1. Ti(0001) on cubic C(100), coincidence cell 3: r2SCAN+rVV10 shortest film–substrate distance 2.09 Å, interface dipole (ID) -0.222 eV
2. Co2MnSi(110) on BaO(100): r2SCAN+rVV10 shortest film–substrate distance 1.86 Å, interface dipole (ID) 2.84 eV
3. Fd-3m Pd13Te3(100) on Fm-3m NaBr(100): r2SCAN+rVV10 shortest film–substrate distance 2.63 Å, interface dipole (ID) 1.34 eV
4. TaB2(10-12) on CaO(100): r2SCAN+rVV10 shortest film–substrate distance 2.11 Å, interface dipole (ID) 3.11 eV
5. BaMoO3(100) on CaS(100): r2SCAN+rVV10 shortest film–substrate distance 2.46 Å, interface dipole (ID) -0.0599 eV
6. Fm-3m CoSi2(110) on Fm-3m SrO(100): r2SCAN+rVV10 shortest film–substrate distance 1.96 Å, interface dipole (ID) 2.61 eV
7. Ti2AlC(0001) on InAs(110): r2SCAN+rVV10 shortest film–substrate distance 2.46 Å, interface dipole (ID) 0.578 eV
8. P-3m1 Ni2In3(01-11) on I-42m Cu2CdSnTe4(001): r2SCAN+rVV10 shortest film–substrate distance 2.37 Å, interface dipole (ID) -0.307 eV
9. Pm-3m SrMg(110) on R-3c Al2O3(0001): r2SCAN+rVV10 shortest film–substrate distance 2.47 Å, interface dipole (ID) 0.199 eV
10. ZrSi2(010) on CaMnO3(010): r2SCAN+rVV10 shortest film–substrate distance 2.13 Å, interface dipole (ID) -1.95 eV
11. NiSb(10-11) on monoclinic HfO2(111): r2SCAN+rVV10 shortest film–substrate distance 1.89 Å, interface dipole (ID) 0.226 eV
12. Co2Si(001) on GaSb(110): r2SCAN+rVV10 shortest film–substrate distance 2.43 Å, interface dipole (ID) 0.360 eV
13. Fm-3m Ir(100) on Pm-3m BaZrO3(100), fit 2: r2SCAN+rVV10 shortest film–substrate distance 2.09 Å, interface dipole (ID) 1.76 eV
14. P-3m1 Ti2O(0001) on P-4m2 CdZnTe2(100) [zincblende (110)]: r2SCAN+rVV10 shortest film–substrate distance 2.62 Å, interface dipole (ID) 0.567 eV
15. GaP(110) on cubic C(110), coincidence cell 2: r2SCAN+rVV10 shortest film–substrate distance 1.84 Å
16. PrCd(110) on CaF2(110): r2SCAN+rVV10 shortest film–substrate distance 2.54 Å, interface dipole (ID) 2.35 eV